Simulation summary

compound  case  theory  remark  result
clean Cu(111) surface  tetrakis(tert-butoxo)hafnium adsorbed on a full inhibitor layer of acetic acid (bound by AcOH → C2H3O2* + ½ H2; 6.7 per nm²), less one molecule per cell,, 1.48 nm² supercell, gas pressure 10 Pa  transition-state theory on r2SCAN+rVV10  not checked against measurements; with estimated vibrations  log10 of the equilibrium fractional coverage by the intact molecule, ignoring reactions (250 °C) -9.9
a-SiO₂ with a surface OH coverage of 4.1 per nm²  HfI4 adsorbed on a full inhibitor layer of acetic acid (bound by AcOH + OH* → C2H3O2* + H2O; 3.4 per nm²), less one molecule per cell,, 1.45 nm² supercell, gas pressure 10 Pa  transition-state theory on r2SCAN+rVV10  not checked against measurements; one patch of a glass that a learned potential made; the slab has a lower form; with estimated vibrations  log10 of the equilibrium fractional coverage by the intact molecule, ignoring reactions (250 °C) -0.6
clean W(110) surface  bis(cyclopentadienyl)dimethylhafnium adsorbed on a full inhibitor layer of butylphosphonic acid (bound by BuPO3H2 → PC4H10O3* + ½ H2; 5.4 per nm²), less one molecule per cell,, 1.48 nm² supercell, gas pressure 10 Pa  transition-state theory on optB88-vdW//r2SCAN+rVV10  not checked against measurements; its electronic state is in doubt; the reference layer relaxed to a lower form; with estimated vibrations  log10 of the equilibrium fractional coverage by the intact molecule, ignoring reactions (250 °C) -8.3
clean Mo(110) surface  MoO2Cl2 adsorbed on a full inhibitor layer of trimethylamine (bound by NMe3 → C3H8N* + ½ H2; 3.3 per nm²), 1.54 nm² supercell, gas pressure 10 Pa  transition-state theory on rev-vdW-DF2//r2SCAN+rVV10  not checked against measurements; with estimated vibrations  log10 of the equilibrium fractional coverage by the intact molecule, ignoring reactions (400 °C) 0.0
a-Al₂O₃ with a surface OH coverage of 7.2 per nm²  H2 adsorbed on a full inhibitor layer of benzotriazole (bound by benzotriazole + OH* → C6H4N3* + H2O; 3.6 per nm²), 1.11 nm² supercell, gas pressure 10 Pa  transition-state theory on HSE06-D3(BJ)//r2SCAN+rVV10  r2SCAN+rVV10 missed its lab check on layers' densities and losses; includes a surface proton's move; one patch of a glass that a learned potential made; the slab has a lower form  log10 of the equilibrium fractional coverage by the intact molecule, ignoring reactions (250 °C) -8.0
a-HfO₂ with a surface OH coverage of 6.7 per nm²  HfCl4 adsorbed on a full inhibitor layer of acetylacetone (enol) (bound by Hacac + OH* → C5H7O2* + H2O; 3.3 per nm²), 1.19 nm² supercell, gas pressure 10 Pa  transition-state theory on rev-vdW-DF2//r2SCAN+rVV10  not checked against measurements; one patch of a glass that a learned potential made; the adsorbed precursor has a lower state, perhaps behind a barrier; with estimated vibrations  log10 of the equilibrium fractional coverage by the intact molecule, ignoring reactions (250 °C) -11.0
bare Ru(0001)  bis(ethylcyclopentadienyl)ruthenium adsorbed on a full inhibitor layer of 1,3-dimethylimidazol-2-ylidene (bound by IMe → C5H7N2* + ½ H2; 3.8 per nm²), 1.57 nm² cell, gas at 10 Pa  transition-state theory on rev-vdW-DF2//r2SCAN+rVV10  not checked against measurements; with estimated vibrations  log10 of the equilibrium fractional coverage by the intact molecule, ignoring reactions (250 °C) -9.5
amorphous Si3N4 with 4.3 NH2 and 4.3 NH per nm², carrying the product of N-H* + Mo(NtBu)2(NMe2)2 → N-Mo(NtBu)2(NMe2)* + HNMe2  H2 adsorbed, 2.33 nm² supercell, gas pressure 10 Pa  transition-state theory on HSE06-D3(BJ)//r2SCAN+rVV10  not checked against measurements; one patch of a glass that a learned potential made; the slab has a lower form  log10 of the equilibrium fractional coverage by the intact molecule, ignoring reactions (250 °C) -7.5
TiN (100), bare  MoOF4 adsorbed on a full inhibitor layer of bis(dimethylamino)dimethylsilane (bound by SiMe2(NMe2)2 → SiC4H12N* + C2H6N*; 1.1 per nm²), less one molecule per cell,, 1.78 nm² supercell, gas pressure 10 Pa  transition-state theory on r2SCAN+rVV10  not checked against measurements; its electronic state is in doubt; with estimated vibrations  log10 of the equilibrium fractional coverage by the intact molecule, ignoring reactions (400 °C) 0.0
model native oxide of Cu: Cu₂O(100), bridging OH coverage 5.6 per nm²  bis(ethylcyclopentadienyl)ruthenium adsorbed on a full inhibitor layer of acetic acid (bound by AcOH + OH* → C2H3O2* + H2O; 5.6 per nm²), 1.43 nm² supercell, gas pressure 10 Pa  transition-state theory on optB88-vdW//r2SCAN+rVV10  not checked against measurements; with estimated vibrations  log10 of the equilibrium fractional coverage by the intact molecule, ignoring reactions (250 °C) -7.4